First-principles data

We ran ωB97M-V//ωB97X-D3(BJ) on the gas-phase reaction HfCpCl3 + Si(OSiH3)3 → HfCpCl2 + SiCl(OSiH3)3 (second reactant: a molecular model of an E′ centre, which is a threefold Si with an unpaired electron; surface modeled: silica) (remark: not checked against measurements; strong spin-orbit coupling is left out) and found that its reaction Gibbs energy Δ$_r$G at 100 °C and 1 bar is -17.6 kJ/mol, its reaction Gibbs energy Δ$_r$G at 200 °C and 1 bar is -16.2 kJ/mol, its reaction Gibbs energy Δ$_r$G at 300 °C and 1 bar is -14.8 kJ/mol and its reaction Gibbs energy Δ$_r$G at 400 °C and 1 bar is -13.4 kJ/mol.